Calculated properties

We ran r²SCAN on Hf2 Mg3 Pd6 Ti1 (Cmmm, orthorhombic) and found that its electronic density of states near the Fermi level (within about 0.4 eV) is 0.651 states/eV per atom and its Γ-point frequency of the computational cell's topmost phonon branch is 260.6 1/cm. We ran HSE on a (10-10) thin film of Mg1 O6 Sc2 Sn1 (roughly 9 angstroms thick, using the ordered phase's crystallographic axes, outermost scandium atoms replaced by gallium) and found that its computed direct gap Eg,dir is 2.341 eV. When Ni3 O4 (I41/amd, tetragonal) is calculated with GGA-PBEsol (remark: doubtful), the electronic density of states near the Fermi level (within about 0.4 eV) is 0.577 states/eV per atom and the largest single-site spin moment (m_max) is 1.048 Bohr magnetons. When the (100) surface of CsCdInP2 (C2/m) (13.7 Å film) is calculated with GGA-PBEsol, the electron affinity (EA) is 2.9 eV. When the (010) surface of Au1 Pt2 Zn6 (C2/m, monoclinic) (slab thickness = 5.7 Å) is calculated with r²SCAN, the γ_surf is 1.4 J/m2. We ran DFT-LDA on the (001) surface of Co1 Fe2 (Fmmm, orthorhombic) (slab thickness = 5.9 Å) and found that its electronic density of states near the Fermi level (within about 0.2 eV) is 0.970 states/eV per atom, its spin polarisation of the electronic states near the Fermi level is -66.73 % and its largest single-site spin moment (m_max) is 2.778 Bohr magnetons. We ran GGA-PBEsol on the (100) surface of Ga1 Pd2 Sr2 (C2/c, monoclinic) (slab thickness = 9.8 Å) and found that its electronic density of states near the Fermi level (within about 0.2 eV) is 0.514 states/eV per atom. When the (101) surface of La3 N6 W2 (I4/mmm, tetragonal) (slab thickness = 3.9 Å) is calculated with HSE (remark: doubtful: it includes the strain energy of another functional's geometry), the γ_surf is 1.4 J/m2. When the (100) surface of VRuGa (I4mm) (10.5 Å film) is calculated with r²SCAN+SOC, the electronic density of states near the Fermi level (within about 0.2 eV) is 0.638 states/eV per atom. We ran GGA-PBEsol on a (111) thin film of Al3 Ti1 (~11 Å thick, outermost Al replaced by Ir) and found that its work function Φ is 4.4 eV. We ran HSE on Sc1 Te3 Y1 (P21/m, monoclinic) and found that its computed E_gap is 1.2 eV. We ran r²SCAN on the point defect N_i^0 in Co1 Ga2 Zr1 (Cmcm, orthorhombic) (32 atoms per supercell) and found that its largest atomic shift in the host crystal is 0.167 Å.